DFT results

According to r²SCAN+rVV10, CdCN$_2$(11$\bar{2}$0)/Ag$_3$PS$_4$(100) has an interfacial work of separation of 0.565 J m-2, a shortest nearest-neighbour distance across the interface of 2.12 Å and an interfacial dipole energy of -0.129 eV.

At the r²SCAN+rVV10 with HSE06 band edges level, monolayer SnS stacked on monolayer PdS$_2$ (remark: this method failed a lab check: barrier for holes) shows an E$_v$(PdS$_2$) - E$_v$(SnS) of -0.990 eV.

According to r²SCAN+rVV10, a film of Ti(0001) on Sr-terminated SrHfO$_3$(101) (orthorhombic perovskite structure) has an equilibrium interfacial distance d$_0$ of 2.40 Å.

According to r²SCAN+rVV10, CrSb(0001)/BaCu$_2$Se$_2$(101), coincidence cell 2 (remark: this method failed a lab check: work of separation) has an interfacial work of separation of 1.64 J m-2.

At the r²SCAN+rVV10 level, NdS(100)/SrGa$_4$(112), coincidence cell 3 shows an interfacial work of separation of 0.971 J m-2, a shortest nearest-neighbour distance across the interface of 2.65 Å and a V$_{CPD}$ of -1.48 eV.

At the r²SCAN+rVV10 level, Rh$_2$P(110)/RbCaF$_3$(110) (remark: this method failed a lab check: work of separation) shows an interfacial work of separation of 0.545 J m-2.

At the r²SCAN+rVV10 level, Co$_2$B(211)/TmAu(100) shows an interfacial work of separation of 4.21 J m-2, a shortest nearest-neighbour distance across the interface of 2.60 Å and a V$_{CPD}$ of 1.44 eV.

According to r²SCAN+rVV10, hexagonal CdSe(0001)A/rhombohedral Al$_2$O$_3$(0001), coincidence cell 2 has an interfacial work of separation of 1.06 J m-2, a shortest nearest-neighbour distance across the interface of 2.40 Å and an interfacial dipole energy of 0.555 eV.